compound; space group; case; theory; remark; result
gas-phase reaction SiCl(CH3)3 + SiF(OH)(OSiH3)2 → Si(CH3)3(OSiF(OSiH3)2) + HCl; -; "second reactant: a molecular model of a silanol beside a fluoride; surface modeled: silica"; r2SCAN-D4//ωB97X-D3(BJ); not checked against measurements; H(products) − H(reactants) at 298 K -17.7 kJ mol⁻¹
gas-phase dissociative electron attachment e⁻ + SiH2(NEtMe) → SiH2 + NEtMe⁻; -; -; r2SCAN-D4//ωB97X-D3(BJ); not checked against measurements; thermochemical threshold at 0 K 2.56 eV
a Si dangling bond (backed by three Si) with As in place of the Si near the interface of SiO2 on Si0.75Ge0.25(001) strained to Si; -; 0.8 Å into the Si0.75Ge0.25 from interface 2; r²SCAN; "one site in one model; shallow levels aren't counted"; charge state with the lowest formation energy at every Fermi level in the Si0.75Ge0.25 gap 0.00 e
dried a-SiO2 with strained, exposed Si sites and 1.4 free OH/nm²; -; reaction BCl3 → BCl2* + Cl* (opening one of the surface's Si-O bonds), in-plane cell area 1.45 nm², pressure of the gas 10 Pa; transition-state theory on rev-vdW-DF2//r2SCAN+rVV10; "this method missed its lab check on sticking probabilities; one patch of a glass that a learned potential made; the slab has a lower form"; "Arrhenius activation energy of the reaction from the adsorbed state at 250 °C 0.22 eV; log10 of the rate constant from the adsorbed state in s⁻¹ at 250 °C 11.3; common logarithm of the rate coefficient for the reverse process (per second) at 250 °C -0.4; log10 of the one-way (forward) rate per site in s⁻¹ at 250 °C, with no reverse reaction 2.1"
amorphous In2O3; -; "H atom (of a hydroxyl; nearest O at 0.972 and 2.46 Å; its O has In at 2.18 Å (which has 5 O), In at 2.20 Å (6 O), In at 2.25 Å (5 O)) at interstitial H (charge +1; as a hydroxyl; nearest metals In at 2.6 Å, In at 2.6 Å, In at 2.7 Å, In at 3.1 Å and In at 3.3 Å)"; r²SCAN; "such values missed their lab check, which had only other elements; a learned potential made the glass"; "²H quadrupolar coupling constant (C_Q) 0.282 MHz; asymmetry η_Q of the quadrupole coupling tensor 0.05"
polar orthorhombic (Pca21) Hf0.5Zr0.5O2 with S on 3.12% of the anion sites; -; zero stress, one Hf16Zr16O62S2 special quasirandom structure (SQS); r²SCAN; -; "ε_r^S (static, mean) 24.7; static dielectric constant along the long a axis at fixed strain 22.0; static dielectric constant along b at fixed strain 26.3; clamped static relative permittivity along the polar axis c 25.9"
InGaZnO4; P2/m; Li on Zn's site next to interstitial H, Ga and Zn ordered in rows, charge +1, spin 1/2, about C1 symmetry, nucleus: Li with 1 H at 1.82 Å and 5 O at 1.85 to 2.21 Å, part of the defect, 2.01 Å from the atom with the most spin; PBEsol on HSE06 geometries; -; "isotropic hyperfine constant a(⁷Li) -1.75 MHz; dipolar HFCC A_dip of ⁷Li (A∥ = A_iso + 2A_dip) 1.25 MHz; ⁷Li quadrupolar coupling constant C_Q -0.19 MHz; Voronoi spin population of the atom -0.003 electrons"
gaseous SnBr3; -; name: tin tribromide; ωB97X-D3(BJ); -; zero-point vibrational energy 0.063 eV
aqueous cleavage of the Si-O bond of Si(OSi(OH)3)F2-OSi(OH)3 (a cluster model of SiO2) by HF with H3O⁺; -; associative mechanism, 3 additional explicit waters, preformed etchant complex at 1 mol/L; LC-ωPBE-D3(BJ)/SMD//B3LYP-D4; "this method missed its lab check; in ωB97M-V/SMD it lies below a neighboring minimum, so is no barrier from that side"; "Gibbs energy ΔG of transition state 2 (transfer of hydrogen) relative to the infinitely separated reactants at 25 °C 36.4 kJ mol⁻¹; Gibbs energy ΔG of the Si–O bond-breaking transition state TS3 at 25 °C referenced to infinitely separated reactants 41.5 kJ mol⁻¹"
bulk ZrF4; C2/c; etch reaction ZrF4(s) + HCOOH(g) → ZrF3(HCOO)(g) + HF(g); rev-vdW-DF2//r2SCAN+rVV10; only r2SCAN+rVV10 has a lab check's verdict; energy change of the overall reaction per etched atom 2.18 eV
gas-phase dissociative electron attachment e⁻ + EtOH → CH3CHOH⁻ + H; -; parent molecule: ethanol; PBE0-D3(BJ)//ωB97X-D3(BJ); not checked against measurements; thermochemical threshold at 0 K 4.30 eV
alpha-alumina; -; gallium–carbon defect pair (GaAl–CO), charge +2, C1 symmetry, local vibrational mode: the only one; r²SCAN; -; "proportion of the vibrational mode's kinetic energy localised on the carbon of the defect 0.72; normalized kinetic energy distribution (KED) weight in the mode for a neighboring O atom 1.52 Å away from the defect's C 0.11; normalized kinetic energy distribution (KED) weight in the mode for a neighboring O atom 1.56 Å away from the defect's C 0.05; polar angle θ of the displacement relative to c (defect C) 24 deg"
F⁻ + SiOBr⁺ ion-pair channel of gas-phase SiOFBr under electron impact; -; -; CCSD(T)//ωB97X-D3(BJ); not checked against measurements; thermochemical threshold at 0 K 11.76 eV
a-SiCN:H (21 at.% H, Si46N32C26H28); -; one CH4 molecule, lowest-energy interstitial site of one cell, centre 2.3 Å from the nearest pristine host atom, shortest nonbonded contact H···H 1.98 Å, static configuration; r2SCAN+rVV10; "the glass is a bond-switching model; for the intact gas, which may also react with the glass"; "7th highest harmonic frequency of the guest (host atoms fixed) 1330 1/cm; 8th highest harmonic frequency of the guest (host atoms fixed) 1310 1/cm; 9th highest harmonic frequency of the guest (host atoms fixed) 1290 1/cm; 10th highest harmonic frequency of the guest (host atoms fixed) 350 1/cm; 11th highest harmonic frequency of the guest (host atoms fixed) 330 1/cm; 12th highest harmonic frequency of the guest (host atoms fixed) 240 1/cm"
Ru2Si; Pnma; -; r2SCAN + Boltzmann transport; "this method missed its lab check; the mean free path is too short for Boltzmann transport to be reliable"; "phonon-limited electrical resistivity along a at 673 K 138 μΩ·cm; b-axis phonon-limited resistivity at 673 K 63.1 μΩ·cm; c-axis phonon-limited resistivity at 673 K 115 μΩ·cm; phonon-limited electrical resistivity at 673 K, averaged over directions 94.4 μΩ·cm"
gas-phase dissociation Mg(NH2)(NEt2)⁺ → Mg(NEt2)⁺ (rearranged) + NH2; -; -; ωB97M-V//ωB97X-D3(BJ); not checked against measurements; ΔE_diss(0 K) 3.12 eV
Al-doped HfO2/SiO2 on Si(001); -; "O atom (bonded to 2 Si at 1.60 to 1.67 Å with an angle of 137°; 3.2 Å from the defect's centre; 1.0 Å into the amorphous SiO2 from the Si/SiO2 interface at the channel's lower face) at a Si dangling bond (backed by three Si) (charge -1; 0.4 Å into the Si from the Si/SiO2 interface at the channel's lower face) in a stack"; HSE06 ΔSCF; "atoms' shifts narrowly missed their lab check; one small model of the interface"; O 1s binding energy shift with respect to the average peak position within the amorphous SiO2 on top of the channel without the defect -1.15 eV
reaction Rh(acac)(CO)2* → Rh(CH3C(O)CHC(CH2)O)(CO)2* + H* on Si-terminated MnP-type RhSi(011) (axes b < a < c); -; acac: acetylacetonate; RPBE//rev-vdW-DF2; -; "intrinsic activation energy of the surface step, from the adsorbed reactant 0.32 eV; E_TS − E(gas-phase reactant) -0.59 eV"
adsorbed iron cluster of 6 atoms on single-layer MoS2; -; lowest-lying isomer found, unreacted with the support; rev-vdW-DF2; the same calculation in r2SCAN+rVV10 missed its lab check; "average adatom–adatom binding energy per atom of the cluster, isolated-adatom reference (positive = attractive) 0.96 eV; energy per atom above the bulk-metal reference 1.79 eV; average binding energy per atom of the supported cluster, free-atom reference (positive = bound) 3.24 eV"
3C-gallium phosphide; -; titanium interstitial (Ti_i); HSE06; "a lower state may be missing; less sure for a partly filled d or f shell; this method missed its lab check"; "(+/2+) thermodynamic transition level above the valence band edge 0.70 eV; (+/2+) thermodynamic transition level below the conduction band edge 1.56 eV; (0/+) thermodynamic transition level above the valence band edge 2.08 eV; donor ionization energy (0/+) 0.18 eV"
fluorinated (-111) surface of monoclinic HfO2 with 18.3 F atoms per nm²; -; reaction Hf* + F* + HI(g) → HfI* + HF(g) at a top Hf atom (originally bonded to already come out onto the surface, 6.3 Å from its site, and has 6 F), on a reconstructed surface, cell area 1.31 nm²; ωB97M-V//r2SCAN+rVV10; "not checked against measurements; the surface has many rebuilt forms, and lower ones may exist; the surface is metastable, as it has a lower form"; ΔE of ligand uptake 0.36 eV
free-standing (011) slab of polar orthorhombic (Pca21) ZrO2 with 8 cation layers; -; c as the polar axis, 3 O removed from each side per 38 Å² cell, 2 F added for every O removed; LDA on r2SCAN+rVV10 geometries; "not checked against measurements; includes the effect of the field from its faces' net charge; rough, as the bare film leaves this phase"; energy of the exchange reaction between the bare film and HF, evolving H2O, per O replaced by 2 F (negative if exothermic) -1.682 eV
GeAsSe; Pnna; substitutional boron on the selenium site (BSe); HSE06; a further charge may be stable; maximum stable charge state, q_max 1 e
wurtzite Al0.67Sc0.33N with Ga on 8.33% of the cation sites; -; (0001) film at +3% biaxial strain, one quasi-random Al28Sc16Ga4N48 cell; r2SCAN+rVV10; -; "average Z*_Born(Al) for directions perpendicular to c 2.66 e; average Born effective charge of Al, ∥ c 2.85 e; average Z*_Born(Sc) for directions perpendicular to c 2.99 e; average Born effective charge of Sc, ∥ c 3.40 e; average Z*_Born(Ga) for directions perpendicular to c 2.68 e; average Born effective charge of Ga, ∥ c 2.96 e"